DFT results

With DFT (LDA), we obtain for a neutral vacant Si site in IrTiSi (space group Pnma) (24-atom supercell, referenced to the pure elements) (remark: doubtful: it includes the strain energy of another functional's geometry) a formation energy E_f of 4.11 eV.
With HISS, we obtain for Ga4NiTi5 (space group P4/mmm) a calculated band gap of 0.00 eV.
Calculations on Ta3Mo3Si8 (space group Amm2) with MACE-MPA-0 (machine-learned potential) yield a formation enthalpy of -0.39 eV per atom.
With DFT-HSE06, we obtain for a neutral Pt-on-Au antisite defect in Au2Pt7Sr3 (space group C2/m) (36-atom supercell, referenced to the pure elements) (remark: doubtful: it includes the strain energy of another functional's geometry) a formation energy E_f of -0.09 eV.
Calculations on a Re-for-W substitution (next to 8 W) in ordered W0.75Mo0.25 (space group Fm-3m) (substitution level 1/24) with DFT-r2SCAN (remark: doubtful) yield an average DOS within approximately ±0.4 eV of the Fermi level of 0.539 states/eV per atom.
Calculations on AlBNP(11-20) surface (space group P3m1) (slab thickness = 7.9 Å) with DFT-r2SCAN yield an EA of 3.25 eV.
With DFT-r2SCAN, we obtain for NiCo3Ir(11-20) surface (space group R3m) (slab thickness = 7.7 Å) a magnetic moment per atom of 1.39 μB per atom.
With DFT-PBEsol, we obtain for VK2Br6(111) surface (space group Fm-3m) (slab thickness = 5.9 Å) a surface energy of 0.07 J m⁻².
With DFT-PBEsol, we obtain for rock-salt NpAs(001) surface (slab thickness = 11.4 Å) an average nearest-neighbour interatomic distance of 2.823 Å, a geometric slab thickness excluding atomic radii of 8.859 Å and a separation of the closest pair of atoms of 2.786 Å.
Calculations on a Ti-for-Nb substitution in Mo3Nb2Hf (space group P4/mmm) (substitution level 1/8) with DFT-PBEsol yield an energy of substitution of 0.18 eV.
With TASK, we obtain for a sheet of Hf3TiS2Se6 (space group C2) (1 layer) an EA of 5.10 eV.
Calculations on Ir4Sb3AsTe4 (space group P1) with DFT-r2SCAN (remark: doubtful) yield a mh* (harmonic average over directions) of 0.301 m_0.